Calculations on HgMg3Se4 (P-43m) with DFT (r2SCAN) yield a formation enthalpy of -1.2 eV atom⁻¹.